DFT results

NOClF4 (I4cm, No. 108), under 0.5 GPa pressure
functional: HSE06+D3
change in volume: -2.311 %

Na2Sc2As2O (I4/mmm, No. 139)
functional: r²SCAN
volume: 19.9 Å³/atom

Hf3Ta2WN6 (P3m1, No. 156)
functional: HSE06
remark: doubtful: it includes the strain energy of another functional's geometry
formation energy: -1.29 eV/atom

Cd4Ag5 (I4/mmm, No. 139)
functional: PBEsol
density of states within about 0.2 eV of the Fermi level: 0.276 states/eV per atom

La2PbI2 (R-3m, No. 166)
functional: GW (G₀W₀@r2SCAN)
onset of strong absorption (10 per μm): 0.955 eV
reflectance at 589 nm: 25.29 %
refractive index at 589 nm: 2.477
extinction coefficient at 589 nm: 1.083
refractive index at 193 nm: 1.634
extinction coefficient at 193 nm: 1.732

TaNbNi (P4/nmm, No. 129)
functional: SevenNet-l3i5 (machine-learned potential)
remark: without LO-TO splitting
highest zone-center phonon frequency: 236 cm-1

FeCuAl (P4/nmm, No. 129), ferromagnetic alignment
functional: PBEsol
calculated band gap: 0.00 eV

CoPtNi2Si4 (I4mm, No. 107), (001)-plane biaxial strain: +2.4%, cell clamped out of plane
functional: optB88-vdW
density of states within about 0.2 eV of the Fermi level: 0.426 states/eV per atom

BaSr2AlO4F (I4/mcm), -0.8% biaxial strain in the (110) plane
functional: r2SCAN+D3(BJ)-ATM
volume: 14.5 Å³/atom

Ta3HfO8 (I4/mmm, No. 139)
functional: HSE06
remark: doubtful: the cell's symmetry or starting geometry may have kept it from a lower structure
density of states within about 0.4 eV of the Fermi level: 0.586 states/eV per atom

Al3N2As (Cmc21), +1.5% biaxial strain in the (001) plane
functional: PBEsol
mean electron effective mass: 0.33 m_e

C2H5N3O3 (Cc, No. 9)
functional: r2SCAN+D3(BJ)
mean electron effective mass: 2.24 m_e

Nb3Ru4In (R-3m, No. 166), (0001) in-plane biaxial strain of +1.5%
functional: MACE-MPA-0 (machine-learned potential)
volume: 16.4 Å³/atom

MgFeSn2O6 (R3, No. 146)
functional: PBEsol
density of states within about 0.2 eV of the Fermi level: 0.496 states/eV per atom
spin polarisation near the Fermi level: -96.13 %
largest spin moment on one atom: 3.498 μB

Fe2Si (P-62m, No. 189)
functional: PBEsol
remark: doubtful: two programs disagree under PBEsol
extinction coefficient at 589 nm: 3.534
extinction coefficient at 193 nm: 2.134

NbFe2Al (P4/mmm, No. 123)
functional: PBEsol
formation energy: -0.32 eV/atom

TiTaNi5Pt (Pmm2, No. 25)
functional: PET-OMat-S (machine-learned potential)
bulk modulus: 203 GPa

SnS2 (Fd-3m, No. 227), sheared by +2.4% between the [001] and [110] axes
functional: HLE16
remark: doubtful
hole mass (harmonic mean over directions): 1.294 m_e

FeCoNi3 (R3m), at 4 GPa
functional: r²SCAN
net magnetic moment: 1.35 μB/atom

RbTaP2O8 (C2/m, No. 12)
functional: EV93
calculated smallest direct gap: 3.781 eV

Ba3Au2Zn2P4 (P-3m1, No. 164), under 2 GPa pressure
functional: LDA
density of states within about 0.4 eV of the Fermi level: 0.159 states/eV per atom

Sn2Ge2SeTe3 (Pm, No. 6), +1.6% uniaxial deformation along [010]
functional: r2SCAN+rVV10
longest distance from Ge to its first shell of neighbours: 2.812 Å
mean transverse strain: -0.661 %

CdSn2As2 (R-3m, No. 166)
functional: LDA
remark: doubtful: it includes the strain energy of another functional's geometry
formation energy: -0.06 eV/atom

CoIn2GeO6 (R3, No. 146)
functional: r²SCAN
largest spin moment on one atom: 2.681 μB